collision-limit rate theory on ωB97M-V//ωB97X-D3(BJ) predicts that the gas-phase conversion of TiH₂Br₂ to TiH₃Br via protonolysis by H₂ with release of HBr (remark: this method missed its lab check on rates; no saddle was found, and the real rate may be far lower) has a log10 per-collision reaction probability (upper bound, 100 °C, high-pressure limit) of -25.9, a log10 per-collision reaction probability (upper bound, 200 °C, high-pressure limit) of -20.3, a log10 per-collision reaction probability (upper bound, 300 °C, high-pressure limit) of -16.7 and a log10 per-collision reaction probability (upper bound, 400 °C, high-pressure limit) of -14.2.
collision-limit rate theory on ωB97M-V//ωB97X-D3(BJ) predicts that the gas-phase formation of SiCl(OCH₃)₃ and Al(CH₃O)Cl₂ from Si(OCH₃)₄ and AlCl₃ via ligand exchange (remark: not checked against measurements; no saddle was found, and the real rate may be far lower; the pair may be trapped as a complex) has a log10 per-collision reaction probability (upper bound, 100 °C, high-pressure limit) of -2.6, a log10 per-collision reaction probability (upper bound, 200 °C, high-pressure limit) of -1.8, a log10 per-collision reaction probability (upper bound, 300 °C, high-pressure limit) of -1.3 and a log10 per-collision reaction probability (upper bound, 400 °C, high-pressure limit) of -1.0.
collision-limit rate theory on ωB97M-V//ωB97X-D3(BJ) predicts that the gas-phase protolysis MoH(O)2Br + H2 → MoH2(O)2 + HBr (remark: this method missed its lab check on rates; no saddle was found, and the real rate may be far lower) has a log10 per-collision reaction probability (upper bound, 100 °C, high-pressure limit) of -18.9, a log10 per-collision reaction probability (upper bound, 200 °C, high-pressure limit) of -14.9, a log10 per-collision reaction probability (upper bound, 300 °C, high-pressure limit) of -12.3 and a log10 per-collision reaction probability (upper bound, 400 °C, high-pressure limit) of -10.5.
collision-limit rate theory on ωB97M-V//ωB97X-D3(BJ) gives the gas-phase ligand exchange TiHCpCl2 + AlH3 → TiH2CpCl + AlH2Cl (remark: not checked against measurements; no saddle was found, and the real rate may be far lower; the pair may be trapped as a complex) a log10 per-collision reaction probability (upper bound, 100 °C, high-pressure limit) of -2.2, a log10 per-collision reaction probability (upper bound, 200 °C, high-pressure limit) of -1.6, a log10 per-collision reaction probability (upper bound, 300 °C, high-pressure limit) of -1.1 and a log10 per-collision reaction probability (upper bound, 400 °C, high-pressure limit) of -0.8.